Relaxed structures from a DFT study of an ordered monolayer of the alcohol C18H38O (R-OH → RO* + H*, R = octadecyl, H* on a surface anion) on bare tetragonal SrTiO3(001), SrO-ended

They can include metastable forms, forms that only their symmetry keeps from distorting, and reference structures, such as a clean host or a free molecule. Many lattices were held, and may come from another functional. Learned potentials proposed many of the starting structures, and made any amorphous part.

A slab (54 C, 114 H, 31 O, 12 Sr and 8 Ti atoms), relaxed in rev-vdW-DF2 with the first 20 atoms held:
219
Lattice="5.5023 0 0 0 11.0046 0 0 0 54" pbc="T T F"
O 5.495 0.001 1
O 2.754 2.752 1
O 5.495 5.503 1
O 2.754 8.255 1
Sr 2.751 0.003 1.193
Sr 5.499 2.754 1.193
Sr 2.751 5.505 1.193
Sr 5.499 8.256 1.193
Ti 5.501 0.002 2.918
Ti 2.749 2.753 2.918
Ti 5.501 5.505 2.918
Ti 2.749 8.256 2.918
O 4.061 1.313 2.957
O 1.31 1.441 2.95
O 4.188 4.064 2.957
O 1.437 4.192 2.951
O 4.061 6.816 2.957
O 1.31 6.943 2.95
O 4.188 9.567 2.957
O 1.437 9.694 2.951
Sr 0 2.761 4.936
O 2.714 8.246 4.929
O 0.024 10.995 4.931
O 2.711 2.806 4.951
O 0.082 5.48 4.985
Sr 2.708 5.541 4.981
Sr 5.492 8.255 5.012
Sr 2.748 10.963 4.971
Ti 0.005 0.058 6.836
O 4.024 1.226 6.847
O 4.318 3.94 6.824
O 3.969 6.732 6.831
O 1.276 1.518 6.857
Ti 2.765 2.807 6.89
Ti 5.407 5.547 6.926
O 1.474 9.743 6.909
Ti 2.719 8.272 7.024
O 4.257 9.555 6.957
O 1.187 6.969 7.082
O 1.562 4.247 7.181
Sr 0.043 2.818 8.844
O 2.824 8.256 8.838
Sr 2.783 10.975 8.805
O 3.039 2.464 8.907
O 0.274 0.208 8.951
O 5.063 5.336 8.952
Sr 5.426 8.474 9.01
Sr 2.527 5.73 9.114
H 2.56 3.005 9.666
H 5.481 5.845 9.753
H 5.24 10.929 9.798
O 1.73 3.772 10.584
O 0.72 6.846 10.605
O 4.268 10.203 10.633
H 2.27 2.234 11.899
C 2.028 3.327 11.894
H 4.131 3.88 11.991
C 0.599 6.727 12.004
C 4.245 10.21 12.04
H 0.754 10.972 12.242
H 0.743 5.672 12.32
H 5.075 7.008 12.344
H 2.619 7.398 12.318
H 4.994 1.214 12.366
H 3 5.169 12.447
H 4.453 9.191 12.438
H 3.227 10.472 12.416
H 1.133 3.436 12.546
C 3.192 4.084 12.547
H 1.408 8.672 12.475
C 5.25 0.176 12.662
C 1.611 7.613 12.726
C 3.371 3.742 14.032
H 3.618 2.667 14.142
C 5.297 0.048 14.185
C 1.618 7.416 14.24
H 5.419 4.417 14.272
H 1.83 0.743 14.406
H 5.499 9.995 14.446
H 2.4 3.881 14.548
H 1.799 6.347 14.468
H 3.661 8.063 14.497
H 4.296 0.272 14.607
H 4.208 5.659 14.594
H 0.614 1.998 14.671
C 4.433 4.585 14.746
H 0.615 7.645 14.654
H 2.47 9.339 14.76
C 0.839 0.931 14.865
C 2.67 8.266 14.949
C 4.536 4.298 16.247
C 0.925 0.685 16.372
H 4.757 3.223 16.403
H 1.081 4.963 16.49
C 2.747 8.016 16.453
H 2.974 1.338 16.599
H 2.941 6.94 16.636
H 1.129 10.615 16.553
H 3.55 4.472 16.721
H 4.803 8.651 16.662
H 5.439 0.882 16.834
H 5.379 6.216 16.803
H 1.779 2.6 16.916
H 1.762 8.226 16.917
C 0.093 5.141 16.962
H 3.623 9.926 16.978
C 1.99 1.524 17.075
C 3.825 8.849 17.144
C 0.195 4.86 18.463
C 2.091 1.238 18.573
H 0.401 3.783 18.623
C 3.937 8.575 18.642
H 2.297 0.16 18.728
H 2.25 5.502 18.689
H 4.144 1.879 18.8
H 4.141 7.498 18.805
H 0.491 9.217 18.843
H 4.714 5.05 18.94
H 1.063 6.768 19.014
H 1.108 1.425 19.051
H 2.956 3.143 19.131
H 2.958 8.771 19.127
C 1.269 5.69 19.17
H 4.809 10.483 19.176
C 3.163 2.065 19.281
C 5.017 9.406 19.332
C 1.379 5.405 20.669
C 3.27 1.77 20.777
H 1.582 4.327 20.825
C 5.136 9.12 20.827
H 3.474 0.691 20.926
H 3.438 6.041 20.885
H 5.327 2.404 20.996
H 5.343 8.043 20.981
H 1.689 9.765 21.032
H 0.4 5.598 21.152
H 2.256 7.309 21.218
H 2.29 1.959 21.26
H 4.145 3.671 21.331
H 4.158 9.308 21.315
H 0.502 0.023 21.371
C 2.459 6.231 21.37
C 4.348 2.593 21.481
C 0.712 9.95 21.522
C 2.576 5.943 22.868
C 4.46 2.298 22.976
H 2.781 4.866 23.022
C 0.831 9.656 23.016
H 4.666 1.22 23.126
H 4.634 6.58 23.079
H 1.015 2.936 23.191
H 1.039 8.578 23.164
H 2.886 10.299 23.229
H 1.598 6.134 23.355
H 3.452 7.848 23.413
H 3.481 2.486 23.462
H 5.332 4.201 23.526
H 5.355 9.841 23.504
H 1.699 0.557 23.568
C 3.657 6.77 23.566
C 0.036 3.123 23.677
C 1.908 10.484 23.716
C 3.773 6.483 25.063
C 0.149 2.831 25.172
H 3.981 5.405 25.217
C 2.021 10.186 25.211
H 0.352 1.753 25.323
H 0.327 7.126 25.276
H 2.208 3.466 25.382
H 2.228 9.108 25.356
H 4.077 10.826 25.434
H 2.795 6.67 25.549
H 4.644 8.389 25.617
H 4.674 3.022 25.659
H 1.026 4.733 25.722
H 1.041 10.371 25.696
H 2.891 1.085 25.769
C 4.852 7.311 25.764
C 3.097 0.006 25.917
C 1.231 3.654 25.87
C 4.967 7.013 27.259
C 1.347 3.358 27.365
H 5.175 5.935 27.404
C 3.204 10.711 27.411
H 1.553 2.28 27.512
H 1.52 7.656 27.478
H 5.259 0.344 27.645
H 3.404 3.998 27.576
H 3.409 9.632 27.555
H 3.987 7.196 27.744
H 0.333 8.915 27.825
H 0.369 3.545 27.852
H 2.22 5.26 27.92
H 2.221 10.894 27.891
H 4.072 1.606 27.98
C 0.541 7.837 27.966
C 4.277 0.527 28.125
C 2.427 4.182 28.066
C 0.658 7.532 29.46
C 4.382 0.225 29.62
C 2.548 3.883 29.56
H 0.862 6.454 29.596
H 2.755 2.805 29.699
H 2.73 8.173 29.692
H 4.617 4.54 29.779
H 4.587 10.151 29.759
H 0.948 0.874 29.867
H 5.185 7.717 29.948
H 1.573 4.067 30.05
H 3.402 0.408 30.1
H 1.54 9.434 30.068
H 5.251 2.13 30.237
C 3.632 4.711 30.247
H 3.418 5.79 30.169
C 1.744 8.354 30.152
C 5.46 1.051 30.32
H 1.823 8.108 31.223
H 3.722 4.461 31.316
H 0.031 0.803 31.392

A slab (54 C, 114 H, 31 O, 12 Sr and 8 Ti atoms), relaxed in rev-vdW-DF2 with the first 20 atoms held:
219
Lattice="5.5023 0 0 0 11.0046 0 0 0 54" pbc="T T F"
O 5.495 0.001 1
O 2.754 2.752 1
O 5.495 5.503 1
O 2.754 8.255 1
Sr 2.751 0.003 1.193
Sr 5.499 2.754 1.193
Sr 2.751 5.505 1.193
Sr 5.499 8.256 1.193
Ti 5.501 0.002 2.918
Ti 2.749 2.753 2.918
Ti 5.501 5.505 2.918
Ti 2.749 8.256 2.918
O 4.061 1.313 2.957
O 1.31 1.441 2.95
O 4.188 4.064 2.958
O 1.437 4.192 2.951
O 4.061 6.816 2.957
O 1.31 6.943 2.95
O 4.188 9.567 2.958
O 1.437 9.694 2.951
O 2.777 2.768 4.902
O 5.474 10.993 4.904
Sr 2.775 0.036 4.967
Sr 5.499 2.69 4.974
Sr 2.746 5.462 4.993
O 0.006 5.63 4.995
O 2.753 8.142 4.995
Sr 5.482 8.303 4.952
O 1.493 1.252 6.796
O 1.246 4.063 6.808
O 1.254 9.453 6.836
Ti 2.741 2.765 6.941
O 4.023 4.26 6.925
Ti 0.01 5.503 6.894
Ti 2.772 8.267 6.896
O 3.996 9.744 6.9
Ti 0.054 0.003 6.967
O 4.24 1.487 6.97
O 4.255 7.009 7.059
O 1.498 6.764 7.245
O 2.515 2.784 8.761
Sr 0.017 8.387 8.789
O 0.171 10.941 8.824
Sr 2.871 0.188 8.913
Sr 5.478 2.641 8.883
Sr 2.757 5.287 9.015
O 5.339 5.186 9.077
O 2.954 8.623 9.063
H 2.466 8.018 9.698
H 0.269 5.781 9.755
O 1.356 6.971 10.421
O 4.037 1.66 10.69
H 3.414 3.056 11.061
O 2.977 3.952 11.363
H 5.485 0.518 11.678
C 1.411 7.169 11.823
C 4.524 1.059 11.867
H 1.559 2.519 11.86
H 0.981 4.208 11.884
H 3.558 10.097 11.995
C 1.839 3.555 12.141
H 4.809 7.647 12.062
H 1.774 8.198 12.058
H 2.505 0.487 12.338
H 5.203 5.934 12.278
H 2.146 6.474 12.286
C 3.523 0.08 12.502
C 0.058 6.958 12.502
H 4.751 1.839 12.624
C 2.089 3.613 13.652
H 3.06 3.126 13.864
H 2.193 4.668 13.963
C 0.126 7.162 14.019
C 3.743 10.928 14.006
H 5.496 3.303 14.097
H 0.982 1.844 14.213
H 4.75 10.511 14.205
H 0.136 8.243 14.256
H 1.683 10.376 14.342
C 0.975 2.926 14.447
H 1.089 6.762 14.396
H 3.52 6.814 14.364
H 3.746 0.937 14.453
H 2.808 9.019 14.468
H 4.537 5.386 14.558
C 2.685 10.089 14.719
C 4.493 6.472 14.767
C 1.047 3.108 15.965
H 0.941 4.181 16.215
C 2.711 10.281 16.235
H 4.482 2.551 16.275
H 2.049 2.808 16.333
C 4.523 6.7 16.276
H 2.573 0.352 16.461
H 0.122 1.222 16.497
H 4.383 7.777 16.492
H 0.654 9.698 16.534
H 2.469 6.109 16.593
H 3.715 10.02 16.628
C 5.475 2.301 16.702
H 0.025 6.442 16.669
H 3.638 4.807 16.827
H 1.813 8.392 16.798
C 3.468 5.885 17.018
C 1.647 9.473 16.972
C 5.437 2.53 18.214
H 5.264 3.605 18.418
H 3.377 1.918 18.475
C 3.439 6.137 18.522
C 1.606 9.751 18.473
H 0.928 2.299 18.649
H 1.424 10.831 18.641
H 4.549 0.625 18.745
H 3.254 7.213 18.712
H 5.055 9.135 18.75
H 1.392 5.503 18.796
C 4.366 1.702 18.929
H 2.601 9.543 18.915
H 4.438 5.924 18.953
H 0.733 7.855 19.044
H 2.582 4.228 19.071
C 2.385 5.304 19.247
C 0.544 8.935 19.205
C 4.295 1.957 20.436
H 4.105 3.034 20.618
H 2.237 1.334 20.692
C 2.319 5.574 20.748
C 0.476 9.221 20.703
H 5.284 1.747 20.89
H 2.122 6.65 20.92
H 0.28 10.299 20.865
H 3.416 0.052 20.979
H 0.267 4.938 21.001
H 3.926 8.589 20.963
C 3.225 1.129 21.151
H 3.31 5.374 21.203
H 1.467 9.025 21.161
H 1.456 3.666 21.295
H 5.113 7.317 21.261
C 4.915 8.395 21.424
C 1.256 4.742 21.462
C 3.148 1.398 22.655
H 2.957 2.476 22.827
H 1.089 0.779 22.907
C 4.837 8.675 22.923
C 1.178 5.019 22.962
H 4.135 1.192 23.115
H 0.979 6.096 23.128
H 4.636 9.752 23.087
H 4.628 4.386 23.213
H 2.785 8.037 23.177
H 2.266 10.501 23.203
C 2.075 0.575 23.37
H 2.167 4.824 23.424
H 0.324 8.482 23.385
H 0.312 3.113 23.511
H 3.976 6.767 23.474
C 3.774 7.844 23.639
C 0.113 4.191 23.676
C 1.995 0.849 24.873
H 1.803 1.927 25.042
H 5.438 0.231 25.123
C 3.694 8.122 25.139
C 0.033 4.469 25.176
H 2.981 0.645 25.336
H 5.335 5.546 25.341
H 3.492 9.199 25.303
H 3.483 3.837 25.427
H 1.642 7.482 25.399
H 1.112 9.952 25.413
C 0.922 0.025 25.585
H 1.022 4.274 25.639
H 4.683 7.931 25.6
H 4.669 2.562 25.718
H 2.835 6.215 25.698
C 4.471 3.638 25.888
C 2.633 7.291 25.859
C 0.842 0.291 27.088
H 0.646 1.367 27.264
H 4.287 10.674 27.34
C 4.39 3.91 27.39
C 2.559 7.579 27.358
H 1.829 0.087 27.549
H 2.358 8.657 27.515
H 2.339 3.273 27.635
H 4.188 4.986 27.559
H 0.51 6.937 27.635
H 5.465 9.387 27.606
H 3.552 7.391 27.813
C 5.275 10.462 27.794
H 3.526 1.999 27.921
H 5.379 3.714 27.851
H 1.706 5.675 27.941
C 3.326 3.074 28.098
C 1.503 6.754 28.092
C 5.203 10.706 29.301
H 5.017 0.775 29.495
C 3.238 3.334 29.602
C 1.429 7.053 29.591
H 3.141 10.12 29.569
H 1.226 8.131 29.735
H 1.168 2.697 29.85
H 3.04 4.408 29.775
H 4.294 8.802 29.767
H 0.688 10.486 29.756
H 4.869 6.398 29.876
H 2.419 6.869 30.05
C 4.13 9.87 29.998
H 2.357 1.415 30.148
H 4.222 3.13 30.066
H 0.576 5.146 30.225
C 2.162 2.491 30.282
C 0.366 6.225 30.312
H 2.104 2.692 31.364
H 0.311 6.473 31.384
C 4.104 10.068 31.512
H 3.924 0.12 31.772
H 3.313 9.465 31.986
H 5.067 9.775 31.964

A slab (54 C, 114 H, 31 O, 12 Sr and 8 Ti atoms), relaxed in rev-vdW-DF2 with the first 20 atoms held:
219
Lattice="5.5023 0 0 0 11.0046 0 0 0 54" pbc="T T F"
O 5.495 0.001 1
O 2.754 2.752 1
O 5.495 5.503 1
O 2.754 8.255 1
Sr 2.751 0.003 1.193
Sr 5.499 2.754 1.193
Sr 2.751 5.505 1.193
Sr 5.499 8.256 1.193
Ti 5.501 0.002 2.918
Ti 2.749 2.753 2.918
Ti 5.501 5.505 2.918
Ti 2.749 8.256 2.918
O 4.061 1.313 2.957
O 1.31 1.441 2.95
O 4.188 4.064 2.958
O 1.437 4.192 2.951
O 4.061 6.816 2.957
O 1.31 6.943 2.95
O 4.188 9.567 2.958
O 1.437 9.694 2.951
O 2.731 2.772 4.907
O 0.014 10.989 4.905
Sr 2.75 0.063 4.978
Sr 0.006 2.711 4.971
Sr 2.732 5.447 4.96
O 5.486 5.599 4.988
O 2.769 8.143 4.984
Sr 5.497 8.309 4.98
O 4.218 1.484 6.827
O 1.464 1.289 6.926
O 1.252 4.035 6.89
O 4.011 4.278 6.884
Ti 0.008 5.492 6.885
Ti 2.756 8.255 6.877
O 1.311 9.526 6.9
O 4.046 9.668 6.854
Ti 5.493 0.024 6.961
Ti 2.766 2.75 6.983
O 1.482 6.769 7.026
O 4.235 6.971 7.206
O 2.821 2.791 8.842
Sr 2.747 5.396 8.813
O 5.358 10.986 8.8
Sr 2.744 0.052 8.852
Sr 0.04 2.651 8.938
Sr 0.027 8.437 8.869
O 0.199 5.2 9.04
O 2.572 8.483 9.027
H 5.21 5.789 9.692
H 3.054 7.948 9.724
O 4.159 6.858 10.412
O 1.888 0.086 11.033
H 1.135 1.267 11.273
O 0.483 2.13 11.382
C 4.226 6.708 11.824
H 3.471 4.673 11.901
H 4.672 0.656 12.014
H 4.031 2.311 12.058
H 2.22 5.935 12.096
H 5.258 6.423 12.13
H 1.361 8.454 12.103
H 3.264 9.95 12.103
C 2.264 10.441 12.209
C 4.935 1.703 12.26
H 4.014 7.678 12.323
C 3.26 5.657 12.372
H 0.243 9.768 12.548
C 1.27 9.384 12.703
H 2.386 0.173 13.029
C 5.3 1.787 13.75
H 0.821 1.39 13.885
C 3.372 5.536 13.894
H 5.328 2.845 14.069
H 2.582 3.531 14.159
H 1.364 4.806 14.25
H 4.409 5.248 14.156
C 1.491 9.108 14.188
H 3.216 6.538 14.34
H 4.332 10.937 14.261
H 3.288 1.346 14.404
H 0.669 7.108 14.439
H 2.531 8.759 14.355
C 2.402 4.552 14.545
C 4.315 0.984 14.605
H 4.983 8.414 14.561
H 1.416 10.074 14.723
C 0.517 8.131 14.834
C 4.527 1.002 16.118
C 2.515 4.57 16.071
H 0.06 0.693 16.363
H 0.516 3.843 16.443
H 3.555 4.322 16.365
H 2.345 5.605 16.428
C 0.645 8.131 16.355
H 2.506 0.328 16.478
H 4.416 2.033 16.501
H 1.755 2.584 16.5
H 3.704 10.038 16.506
H 1.681 7.857 16.642
H 4.131 7.45 16.706
H 0.499 9.166 16.722
C 3.529 0.079 16.827
C 1.547 3.633 16.79
H 5.339 6.16 16.762
C 5.156 7.212 17.058
C 1.599 3.77 18.313
C 3.554 0.161 18.353
H 5.085 3.067 18.633
H 1.411 4.827 18.585
C 5.199 7.339 18.578
H 1.517 10.482 18.593
H 3.376 1.21 18.661
H 2.624 3.546 18.672
H 4.565 10.909 18.727
H 0.812 1.814 18.822
H 2.722 9.205 18.777
H 3.163 6.681 18.863
H 0.712 7.09 18.946
H 5.032 8.399 18.854
C 0.595 2.878 19.042
C 2.515 10.265 19.024
H 4.363 5.4 19.06
C 4.166 6.467 19.284
C 2.452 10.441 20.541
C 0.564 3.094 20.556
H 2.26 0.503 20.772
H 4.022 2.441 20.813
H 0.371 4.163 20.768
C 4.126 6.68 20.793
H 0.399 9.792 20.759
H 1.565 2.879 20.983
H 2.076 6.04 21.027
H 3.942 7.751 21.005
H 1.586 8.512 21.026
H 3.443 10.214 20.982
H 5.217 1.168 21.077
H 5.121 6.455 21.228
C 1.385 9.583 21.222
C 5.014 2.241 21.265
H 3.262 4.761 21.303
C 3.063 5.835 21.489
C 1.292 9.822 22.729
C 4.935 2.489 22.771
H 4.737 9.189 22.949
H 1.097 10.896 22.917
H 2.883 1.841 22.998
H 4.734 3.562 22.957
C 2.978 6.089 22.991
H 0.42 2.284 23.232
H 0.922 5.455 23.211
H 2.782 7.164 23.17
H 2.276 9.612 23.195
H 4.074 0.573 23.3
H 0.414 7.91 23.252
C 0.216 8.987 23.423
C 3.867 1.648 23.471
H 2.104 4.179 23.514
H 3.962 5.882 23.457
C 1.904 5.255 23.684
C 0.117 9.254 24.925
C 3.765 1.914 24.972
H 3.558 2.989 25.142
H 3.56 8.627 25.148
H 5.423 10.331 25.094
H 1.711 1.267 25.189
C 1.808 5.526 25.183
H 1.611 6.604 25.348
H 4.747 1.719 25.447
H 5.252 4.899 25.417
H 1.098 9.051 25.399
H 2.9 0 25.502
H 4.737 7.349 25.46
C 4.54 8.427 25.624
C 2.692 1.076 25.667
H 0.931 3.622 25.725
H 2.791 5.326 25.655
C 0.734 4.7 25.887
C 4.439 8.702 27.124
C 2.585 1.349 27.168
H 2.375 2.424 27.333
H 2.38 8.078 27.349
H 4.238 9.778 27.288
H 0.531 0.699 27.384
C 0.65 4.987 27.385
H 0.457 6.067 27.539
H 3.566 1.159 27.645
H 4.096 4.36 27.642
H 3.556 6.794 27.636
H 5.42 8.504 27.599
H 1.722 10.439 27.696
H 1.637 4.791 27.848
C 3.362 7.869 27.818
C 1.513 0.509 27.863
H 5.281 3.092 27.965
C 5.083 4.172 28.11
C 3.266 8.115 29.323
C 1.401 0.776 29.365
H 1.19 1.849 29.53
H 1.205 7.506 29.545
H 3.069 9.188 29.514
H 4.835 0.117 29.592
C 4.996 4.479 29.606
H 4.798 5.558 29.743
H 2.38 0.584 29.843
H 2.369 6.203 29.773
H 4.246 7.901 29.795
H 2.931 3.825 29.865
H 0.533 9.856 29.914
C 2.187 7.269 29.997
C 0.324 10.931 30.038
H 0.478 4.292 30.076
H 4.135 2.58 30.252
C 3.922 3.659 30.32
H 0.251 0.134 31.117
H 3.849 3.923 31.387
C 2.121 7.47 31.51
H 1.904 8.521 31.764
H 1.336 6.845 31.966
H 3.081 7.205 31.984

A slab (18 C, 38 H, 15 O, 6 Sr and 4 Ti atoms), relaxed in rev-vdW-DF2 with the first 10 atoms held:
81
Lattice="5.5023 0 0 0 5.5023 0 0 0 54" pbc="T T F"
O 5.495 0.001 1
O 2.754 2.752 1
Sr 2.751 0.003 1.193
Sr 5.499 2.754 1.193
Ti 5.501 0.002 2.918
Ti 2.749 2.753 2.918
O 4.061 1.313 2.957
O 1.31 1.441 2.95
O 4.188 4.064 2.957
O 1.437 4.192 2.951
O 2.686 2.788 4.931
Sr 2.744 0.002 4.965
Sr 0.017 2.769 4.962
O 0.056 5.447 4.954
O 4.262 1.493 6.779
Ti 5.471 0.007 6.852
O 4.006 4.261 6.919
O 1.48 1.242 6.954
Ti 2.758 2.72 7.011
O 1.236 4.037 7.098
O 2.912 2.619 8.845
Sr 2.712 5.431 8.833
Sr 5.501 2.731 8.879
O 5.225 0.246 8.975
H 0.219 5.204 9.705
O 1.054 4.32 10.567
H 2.05 1.274 11.134
H 3.146 0.021 11.796
C 1.055 4.959 11.824
C 2.16 0.515 11.941
H 0.077 5.463 12.021
H 3.25 2.985 12.533
H 1.183 4.219 12.643
C 2.16 1.267 13.271
H 4.267 1.767 13.321
H 1.189 1.788 13.386
C 3.292 2.288 13.394
H 4.366 4.785 14.005
H 2.221 0.544 14.107
C 3.23 3.079 14.701
H 2.258 3.608 14.757
H 5.335 3.563 14.833
C 4.362 4.091 14.868
H 5.416 1.091 15.475
H 3.239 2.375 15.556
C 4.267 4.894 16.165
H 3.296 5.427 16.194
C 5.4 0.401 16.34
H 0.869 5.37 16.318
H 0.961 2.9 16.943
H 4.254 4.2 17.028
C 5.297 1.211 17.632
H 4.328 1.749 17.649
H 1.901 1.678 17.806
C 0.932 2.216 17.813
H 1.997 4.718 18.42
H 5.273 0.522 18.498
C 0.817 3.035 19.099
H 5.353 3.578 19.1
H 2.922 3.493 19.295
C 1.956 4.035 19.291
H 3.018 1.034 19.907
H 0.778 2.35 19.968
C 1.829 4.855 20.575
H 0.864 5.399 20.566
C 2.967 0.352 20.778
H 3.933 5.31 20.79
H 4.038 2.849 21.4
H 1.781 4.171 21.443
H 1.873 1.726 22.04
C 2.833 1.175 22.06
H 4.94 1.616 22.289
C 3.978 2.166 22.27
H 2.774 0.493 22.93
H 5.088 4.665 22.906
H 2.89 3.544 23.528
C 3.846 2.989 23.552
H 0.46 3.43 23.837
C 5.003 3.967 23.756
H 3.779 2.304 24.417
H 4.876 4.566 24.671

A slab (18 C, 38 H, 15 O, 6 Sr and 4 Ti atoms), relaxed in rev-vdW-DF2 with the first 10 atoms held:
81
Lattice="5.5023 0 0 0 5.5023 0 0 0 54" pbc="T T F"
O 5.495 0.001 1
O 2.754 2.752 1
Sr 2.751 0.003 1.193
Sr 5.499 2.754 1.193
Ti 5.501 0.002 2.918
Ti 2.749 2.753 2.918
O 4.061 1.313 2.957
O 1.31 1.441 2.95
O 4.188 4.064 2.957
O 1.437 4.192 2.951
O 2.687 2.79 4.929
Sr 0.019 2.766 4.958
O 0.058 5.446 4.954
Sr 2.744 5.502 4.972
O 4.249 1.479 6.77
Ti 5.475 0.004 6.852
O 4.031 4.243 6.926
O 1.463 1.265 6.959
Ti 2.764 2.72 7.011
O 1.264 4.061 7.09
O 2.912 2.608 8.842
Sr 0.011 2.73 8.83
Sr 2.712 5.442 8.864
O 5.222 0.241 8.976
H 0.242 5.237 9.716
O 1.134 4.388 10.56
H 4.238 3.366 11.179
H 5.49 2.243 11.795
C 0.57 4.33 11.851
C 5.008 3.231 11.97
H 0.094 5.303 12.129
H 2.564 2.113 12.572
H 1.355 4.153 12.619
C 4.278 3.21 13.312
H 3.783 1.101 13.362
C 3.26 2.075 13.434
H 3.758 4.178 13.447
H 0.763 0.996 14.042
H 5.012 3.139 14.138
C 2.466 2.135 14.739
H 1.933 3.106 14.792
H 1.987 0.028 14.87
C 1.457 1.001 14.906
H 4.462 5.439 15.513
H 3.168 2.131 15.595
C 0.654 1.093 16.203
H 0.117 2.063 16.232
H 0.184 4.49 16.361
C 5.149 5.459 16.38
H 2.652 4.39 16.983
H 1.348 1.109 17.065
C 4.337 0.062 17.67
H 3.795 1.028 17.683
H 3.877 3.458 17.851
C 3.335 4.425 17.854
H 5.025 0.092 18.537
H 0.836 3.351 18.466
H 1.969 0.002 19.138
C 2.515 4.541 19.139
H 2.066 2.434 19.342
C 1.519 3.398 19.335
H 4.529 2.319 19.958
H 3.2 4.584 20.008
C 0.7 3.524 20.62
H 0.149 4.486 20.608
H 0.26 1.419 20.848
C 5.211 2.38 20.829
H 2.724 1.295 21.446
H 1.386 3.58 21.487
C 4.385 2.515 22.109
H 3.829 3.473 22.085
C 3.4 1.365 22.321
H 3.957 0.408 22.35
H 0.907 0.239 22.946
H 5.065 2.581 22.981
C 2.565 1.501 23.595
H 2.001 2.451 23.558
C 1.597 0.336 23.8
H 2.143 4.885 23.894
H 3.243 1.582 24.465
H 0.988 0.465 24.709

A slab (18 C, 38 H, 15 O, 6 Sr and 4 Ti atoms), relaxed in rev-vdW-DF2 with the first 10 atoms held:
81
Lattice="5.5023 0 0 0 5.5023 0 0 0 54" pbc="T T F"
O 5.495 0.001 1
O 2.754 2.752 1
Sr 2.751 0.003 1.193
Sr 5.499 2.754 1.193
Ti 5.501 0.002 2.918
Ti 2.749 2.753 2.918
O 4.061 1.313 2.957
O 1.31 1.441 2.95
O 4.188 4.064 2.957
O 1.437 4.192 2.951
O 2.707 2.698 4.929
Sr 2.73 0.019 4.958
O 0.064 0.055 4.956
Sr 5.5 2.746 4.969
O 4.011 4.268 6.77
O 4.257 1.48 6.948
O 1.24 4.015 6.941
Ti 5.483 5.468 6.85
Ti 2.771 2.755 7.01
O 1.459 1.249 7.092
Sr 0.052 2.692 8.847
O 2.911 2.916 8.833
Sr 2.745 5.5 8.865
O 5.241 5.225 9.003
H 0.216 0.187 9.78
O 1.223 1.078 10.533
H 2.481 3.265 11.238
C 1.065 1.74 11.762
H 0.154 2.405 11.755
C 2.27 2.617 12.11
H 3.16 1.964 12.217
H 0.876 1.021 12.593
H 3.351 5.095 12.734
H 1.145 4.05 13.277
C 2.082 3.464 13.367
C 3.246 4.427 13.612
H 4.192 3.853 13.673
H 4.34 1.417 14.248
H 1.952 2.809 14.25
H 2.136 0.342 14.811
C 3.083 5.272 14.875
C 4.242 0.737 15.117
H 5.191 0.166 15.162
H 5.307 3.233 15.75
H 2.975 4.603 15.752
C 4.09 1.564 16.394
H 3.133 2.122 16.358
H 0.694 1.993 16.641
C 5.238 2.548 16.618
H 0.795 5.048 17.249
H 4.011 0.884 17.265
C 5.1 3.367 17.901
H 4.138 3.918 17.883
H 1.704 3.809 18.121
C 0.742 4.359 18.114
H 1.806 1.352 18.745
H 5.039 2.683 18.77
H 5.153 0.216 19.396
C 0.614 5.17 19.402
H 2.721 0.114 19.612
C 1.758 0.661 19.61
H 2.831 3.153 20.25
H 0.564 4.481 20.268
C 1.633 1.471 20.9
H 0.671 2.021 20.894
H 3.739 1.911 21.12
C 2.777 2.462 21.113
H 1.58 0.779 21.763
H 3.858 4.948 21.76
C 2.649 3.271 22.404
H 1.69 3.826 22.393
H 4.758 3.701 22.632
C 3.798 4.255 22.622
H 4.92 1.24 23.284
H 2.59 2.58 23.268
H 2.72 0.122 23.899
C 3.674 5.064 23.913
C 4.837 0.531 24.125
H 0.292 5.49 24.194
H 3.606 4.369 24.771
H 4.717 1.119 25.048
